Simulation summary

Crystal  Symmetry  System  Theory  Remark  Result
IrAu8  I4/mmm  (110) slab, 6.1 Å slab  r²SCAN  -  electronic density of states near the Fermi level (within about 0.2 eV) 0.568 states/eV per atom
Ir5Pd  P-3m1  (10-10) slab, 9.4 Å slab  r²SCAN  -  electronic density of states near the Fermi level (within about 0.2 eV) 1.115 states/eV per atom
AgCuAu2Sn2  Immm  (001) slab, 6.8 Å slab  LDA (VWN)  doubtful  electronic density of states near the Fermi level (within about 0.2 eV) 0.412 states/eV per atom
Y3IrPd2Al3  P-62m  (10-10) slab, 12.1 Å slab  r2SCAN+SOC  -  electronic density of states near the Fermi level (within about 0.2 eV) 0.662 states/eV per atom
RhPt3  R-3m  (11-20) slab, 12.4 Å slab  r²SCAN  -  electronic density of states near the Fermi level (within about 0.2 eV) 1.700 states/eV per atom
La3Ni2N3P2  I4/mmm  (100) surface, 7.5 Å film  r2SCAN+rVV10  -  electronic density of states near the Fermi level (within about 0.2 eV) 0.495 states/eV per atom
Pt  Fm-3m  (110) slab, 9.7 Å slab  r²SCAN  -  electronic density of states near the Fermi level (within about 0.2 eV) 1.707 states/eV per atom
Ag2Cu3In  Cm  -  HSE06  -  electronic density of states near the Fermi level (within about 0.2 eV) 0.229 states/eV per atom
MgZr3Co2  P4/mmm  (110) slab, 6.5 Å slab  HSE06  doubtful  electronic density of states near the Fermi level (within about 0.2 eV) 0.432 states/eV per atom
Nb3CrAl2C2  P3m1  -  LDA  -  electronic density of states near the Fermi level (within about 0.2 eV) 0.440 states/eV per atom
Ca2AlSi  -  (010) film, about 11 Å thick (on the ordered crystal's own axes), with Sr for the outermost Ca  r²SCAN  -  electronic density of states near the Fermi level (within about 0.2 eV) 0.420 states/eV per atom
Fe3RhCo2  P4/mmm  (110) slab, 8.1 Å slab  r²SCAN  -  electronic density of states near the Fermi level (within about 0.2 eV) 0.441 states/eV per atom; spin polarization near EF -46.55 %; maximum spin magnetic moment on a single atom 3.220 μB
Hf2Zr2N3  C2/m  (001) surface, 10.8 Å film  r2SCAN+D3(BJ)-ATM  -  electronic density of states near the Fermi level (within about 0.2 eV) 0.428 states/eV per atom
Ti4CuGa5  P4/m  -  PBEsol  -  electronic density of states near the Fermi level (within about 0.2 eV) 0.631 states/eV per atom
AuCuNi3Sn2  Cm  (010) surface, 3.9 Å film  r²SCAN  -  electronic density of states near the Fermi level (within about 0.2 eV) 0.904 states/eV per atom
Hf5CN4  C2/m  (100) slab, 4.6 Å slab  r2SCAN+SOC  doubtful  electronic density of states near the Fermi level (within about 0.2 eV) 0.387 states/eV per atom